First-principles data

[r2SCAN+rVV10] CaLaCd2Si2 (Imm2) (remark: doubtful: the cell and its end members may not have kept one structure): energy of mixing from LaCdSi and CaCdSi in the P63/mmc structure = 24.49 meV/atom